First-principles data

OH-terminated amorphous SiO₂ (4.1 OH nm⁻²), band of the umbrella of CH3 bonded to O (3 modes per cell) at the reacting site after the step O-H* + Si(nPr)(OMe)3 → O-Si(OMe)3* + C3H8, computational cell 1.5 nm² in area / PBEsol (remark: not checked against measurements; one small patch, and a learned potential made the glass; the product may have lower forms; rough, from few k-points) / IR band intensity per simulation cell (sum over both field directions parallel to the surface) 14 km/mol